DFT results

WB4 (Immm, No. 71) | MACE-MPA-0 (machine-learned potential) | shear modulus (Hill average): 193.1 GPa | Young's modulus (Hill average): 465.3 GPa | highest zone-centre vibration of the computed cell: 819.1 cm⁻¹ | Poisson's ratio (Hill average): 0.205 | longitudinal speed of sound in a polycrystal: 7.721 km/s | transverse speed of sound in a polycrystal: 4.705 km/s
Ir3Ti (P6_3/mmc, No. 194) | PET-MAD-S 1.6 (machine-learned potential) | shear modulus (Hill average): 151.2 GPa | Young's modulus (Hill average): 380.2 GPa | elastic constant C11: 493.4 GPa | elastic constant C12: 146.6 GPa | elastic constant C13: 135.0 GPa | elastic constant C33: 525.5 GPa
Hf3ZrTi2Ag6 (Cmm2) | PET-OMat-S (machine-learned potential) | shear modulus (Hill average): 46.86 GPa | Young's modulus (Hill average): 122.9 GPa | highest zone-centre vibration of the computed cell: 229.6 cm⁻¹ | energy of mixing from HfZrAg2 and HfTiAg2 in the P4mm structure: 7.018 meV/atom | Poisson's ratio (Hill average): 0.311 | longitudinal speed of sound in a polycrystal: 4.137 km/s
MnCo4Te6 (R-3) | r²SCAN (remark: not the ground state; doubtful) | shear modulus (Hill average): 32.35 GPa | Young's modulus (Hill average): 84.89 GPa | elastic constant C11: 123.2 GPa | elastic constant C12: 41.04 GPa | elastic constant C13: 63.46 GPa | elastic constant C33: 95.07 GPa
Pd3Rh3ScY5 (Imm2, No. 44) | PET-MAD-S 1.6 (machine-learned potential) | shear modulus (Hill average): 33.96 GPa | Young's modulus (Hill average): 90.91 GPa | highest zone-centre vibration of the computed cell: 206.7 cm⁻¹ | energy of mixing from Sc2RhPd and Y2RhPd in the Fm-3m structure: 14.51 meV/atom | Poisson's ratio (Hill average): 0.339 | longitudinal speed of sound in a polycrystal: 4.253 km/s
In2Fe3Si3 (P-1, No. 2) | SevenNet-0 (machine-learned potential) | shear modulus (Hill average): 33.91 GPa | Young's modulus (Hill average): 94.56 GPa | highest zone-centre vibration of the computed cell: 430.0 cm⁻¹ | Poisson's ratio (Hill average): 0.394 | longitudinal speed of sound in a polycrystal: 5.218 km/s | transverse speed of sound in a polycrystal: 2.179 km/s
Zn2Rh3Ba (P6/mmm, No. 191) | PET-OMat-S (machine-learned potential) | shear modulus (Hill average): 45.82 GPa | Young's modulus (Hill average): 119.9 GPa | elastic constant C11: 157.7 GPa | elastic constant C12: 77.38 GPa | elastic constant C13: 71.55 GPa | elastic constant C33: 182.7 GPa
CsFr3H4O4 (P1, No. 1) | r²SCAN | shear modulus (Hill average): 10.29 GPa | Young's modulus (Hill average): 26.41 GPa | energy of mixing from FrHO and CsHO in the Cmc21 structure: 1.006 meV/atom | Poisson's ratio (Hill average): 0.283 | longitudinal speed of sound in a polycrystal: 2.356 km/s | transverse speed of sound in a polycrystal: 1.296 km/s
PbSnSi4Ge6 (C2, No. 5) | PBEsol | shear modulus (Hill average): 44.47 GPa | Young's modulus (Hill average): 109.5 GPa | highest zone-centre vibration of the computed cell: 397.3 cm⁻¹ | energy of mixing from SnSi2Ge3 and PbSi2Ge3 in the C2221 structure: 0.816 meV/atom | Poisson's ratio (Hill average): 0.232 | longitudinal speed of sound in a polycrystal: 5.006 km/s
Nb2Ta5C7 (R-3m, No. 166) | MACE-MPA-0 (machine-learned potential) | shear modulus (Hill average): 204.8 GPa | Young's modulus (Hill average): 518.5 GPa | elastic constant C11: 631.0 GPa | elastic constant C12: 222.0 GPa | elastic constant C13: 255.4 GPa | elastic constant C33: 596.7 GPa
AgRhCaSrN (Pmmm, No. 47) | MACE-MPA-0 (machine-learned potential) | shear modulus (Hill average): 29.54 GPa | Young's modulus (Hill average): 74.92 GPa | energy of mixing from Ca2RhAgN and Sr2RhAgN in the P4/mmm structure: 18.77 meV/atom | Poisson's ratio (Hill average): 0.268 | longitudinal speed of sound in a polycrystal: 4.105 km/s | transverse speed of sound in a polycrystal: 2.311 km/s
PtKRbTe2 (Imm2, No. 44) | r²SCAN | shear modulus (Hill average): 10.52 GPa | Young's modulus (Hill average): 27.70 GPa | Poisson's ratio (Hill average): 0.316 | longitudinal speed of sound in a polycrystal: 2.646 km/s | transverse speed of sound in a polycrystal: 1.372 km/s | elastic Debye temperature: 140.9 K